[RPBE] Ge diffusion along the symmetric tilt grain boundary of hcp Ru with boundary plane (11-21) and tilt axis [1-100] (remark: the same calculation in r2SCAN missed its lab check): migration barrier of the pair of substitutional Ge and a vacancy on Ru sites (along [1-100]) = 1.37 eV, migration barrier of the pair of substitutional Ge and a vacancy on Ru sites (along [11-2-6]) = 1.44 eV